Simulation summary

free-standing α-Al₂O₃(0001) slab (corundum, R3̄c) with 7 cation layers, indexed on a 4.8 × 4.8 × 13.0 Å cell, 2×2 cell, bare, doped with 1 Ga for Al per 78 Å² cell, dopants in the middle layers by PBEsol on r²SCAN+rVV10 geometries (remark: not checked against measurements) => solution energy (taking up β-Ga2O3 and giving off corundum) 0.178 eV per Ga, vacuum-level step change abs(ΔE_vac(doped) − ΔE_vac(undoped)) 0.08 eV